| crystal | symmetry | case | method | remark | result |
|---|---|---|---|---|---|
| SnIn2Mg3O8 | Cm | neutral vacancy on the oxygen sublattice (site 5 of 8), 28-atom host supercell, chemical potentials taken from the elemental phases | MS0 | doubtful: it includes the strain energy of another functional's geometry | formation enthalpy 4.64 eV |
| In2Pd | Fm-3m | (111) surface, thickness t = 11.0 Å | r2SCAN meta-GGA | - | work function φ 4.04 eV |
| Pd3Au4 | Immm | - | MACE-MPA-0 (machine-learned potential) | - | V/N 16.9 Å^3/atom |
| Al2GaP2Sb | I-4m2 | substitutional indium on the gallium site, 1/5 substitution | DFT-LDA | doubtful: it includes the strain energy of another functional's geometry | substitutional energy 0.20 eV |